* CH₃CCH(ads) → CH₂CCH(ads) + H(ads) on the Cu(111) surface: r²SCAN+rVV10//rev-vdW-DF2 (remark: not checked against measurements) reaction energy (each species adsorbed separately) 0.66 eV